Computed values

## monoclinic HfO₂ [P2₁/c], fluorine–sulfur complex (F_O–S_O), charge 0, spin 1/2, on the O site with 3 Hf at a mean 2.08 Å and the O site with 3 Hf at a mean 2.08 Å, about C1 symmetry, nucleus: S with 4 Hf at 2.40 to 3.03 Å, 1 F at 2.63 Å and 2 O at 2.73 to 2.75 Å, part of the defect, 2.4 Å from the atom with the most spin
DD-PBE0 on HSE06 geometries results
remark: this charge is never the stable one; the isotropic part lacks core polarization
A_iso(³³S): -3.87 MHz
anisotropic ³³S hyperfine parameter b (A∥ = a + 2b): 0.43 MHz

## α-quartz SiO2 [P3221], B on Si's site next to S on O's site, charge +2, spin 1/2, about C1 symmetry, nucleus: S with 1 O at 1.58 Å and 1 Si at 2.36 Å, part of the defect and with the most spin
r2SCAN on HSE06 geometries results
remark: the isotropic part lacks core polarization
A_iso(³³S): 71.8 MHz
anisotropic ³³S hyperfine parameter b (A∥ = a + 2b): 77.9 MHz